compound & symmetry & theory & remark & energy of mixing from HgGaAlS3Se and HgGaAlTe3Se in the P1 structure [meV/atom] \\
\hline
HgGaAlTeS2Se & P1 & hybrid DFT (HSE06) & doubtful: it includes the strain energy of another functional's geometry & 11.78 \\